At the r2SCAN with spin–orbit coupling level, orthorhombic yttrium vanadium boride YVB4 (space group Pbam, no. 55) (geometry optimized at the r²SCAN level, axis convention c < a < b) shows a (ρ₀λ)_a, constant mean free path of 73.4 ×10⁻¹⁶ Ω m², a (ρ₀λ)_b, constant mean free path of 41.6 ×10⁻¹⁶ Ω m², a ρλ along the c axis at constant λ of 31.8 ×10⁻¹⁶ Ω m² and a resistivity-mean free path product ρλ in the constant-λ approximation (from the orientationally averaged conductivity) of 43.4 ×10⁻¹⁶ Ω m².